DFT results

At the dielectric-dependent r2SCAN hybrid on r2SCAN geometries level, boron interstitial at the Lomer edge dislocation in elemental silicon (space group Fd-3m) (Burgers vector 1/2⟨110⟩, line along ⟨110⟩, glide plane (001), core structure: 5/7 ring, one defect per 15.4 Å of line) (remark: the same calculation in r2SCAN missed its lab check; the crystal between the cell's cores is strongly sheared) shows a defect–dislocation interaction energy at E_F = E_g/2 above the VBM, attraction counted as positive, charge -1 at the core and +1 in bulk of 1.77 eV.